At the r2SCAN ΔSCF level, Ir_i in monoclinic HfO2 (P21/c, no. 14) (charge -1, atom: Ir with 4 O at 2.00 to 2.55 Å and 5 Hf at 2.59 to 2.80 Å, part of the defect) (remark: such values missed their lab check, which had only other elements; the frozen core may make Ir's shifts too large) shows an Ir 4f core-level shift with respect to Ir_Hf in the -1 charge state of -2.62 eV, an Ir 4f initial-state CLS vs. Ir_Hf (q = -1) of -1.90 eV and a final-state contribution to the Ir 4f core-level shift relative to Ir on the Hf site in charge state -1 of -0.72 eV.